{"formula": "cubic AgTlInAlF6", "sg": "F-43m", "xc": "HSE", "remark": "doubtful: the cell and its end members may not have kept one structure", "energy of mixing ΔE_mix (reference states: AgTl2AlF6 and AgIn2AlF6, both in space group Fm-3m) [meV/atom]": -0.058}
{"formula": "monoclinic Ca6Se3O2", "sg": "C2/m", "case": "(001)-plane biaxial strain: +1%", "xc": "DFT-LDA", "strain energy [meV/atom]": 1.616, "half-trace of the in-plane stress tensor (compression negative) [GPa]": 1.180}
{"formula": "tetragonal NbFePtPd", "sg": "I-4m2", "xc": "GGA-PBEsol", "near-Fermi-level density of states (DOS, window half-width ≈ 0.2 eV) [states/eV per atom]": 1.063, "avg. Fermi velocity vF [10⁵ m/s]": 2.540, "spin polarization P close to the Fermi level [%]": -66.04, "G_VRH [GPa]": 94.98, "E_VRH [GPa]": 250.5, "elastic stiffness constant C11 [GPa]": 311.1}
{"formula": "orthorhombic La2PdCu", "sg": "Amm2", "xc": "GGA-PBEsol", "isotropic Poisson ratio (VRH)": 0.396, "polycrystalline longitudinal sound velocity [km/s]": 3.213, "vt (polycrystal) [km/s]": 1.335, "Debye temperature from elastic wave velocities [K]": 155.2}
{"formula": "monoclinic GeSi2C3", "sg": "Cm", "case": "(001)-plane biaxial strain: +1%", "xc": "HSE03", "calculated lowest direct bandgap [eV]": 2.368}
{"formula": "trigonal SrMg5Sb4", "sg": "P-3m1", "xc": "r²SCAN", "mean atomic volume [A^3/atom]": 28.3}
{"formula": "orthorhombic Nb3MoCN2", "sg": "Imm2", "xc": "GGA-PBEsol", "Debye temperature from elastic wave velocities [K]": 654.9}
{"formula": "monoclinic AuBiO2", "sg": "C2/m", "xc": "HSE", "mean atomic volume [A^3/atom]": 18.5}
{"formula": "Cs2AgAs", "sg": "Cmcm", "case": "+4.5% biaxial strain in the (001) plane, other dimensions held", "xc": "r²SCAN", "calculated band gap [eV]": 1.22}
{"formula": "orthorhombic HfTa2C3", "sg": "Immm", "xc": "GGA-PBEsol", "lowest optical phonon frequency at Γ (imaginary shown as negative) [cm-1]": 130.8}
{"formula": "ZnCd3STe3", "sg": "R3m", "xc": "PET-OMat-S (machine-learned potential)", "lowest optical phonon frequency at Γ (imaginary shown as negative) [cm-1]": 24.60}
{"formula": "monoclinic Rb2ThCl4IBr", "sg": "Cm", "xc": "GGA-PBEsol", "remark": "doubtful", "electron effective mass m* [mₑ]": 6.75}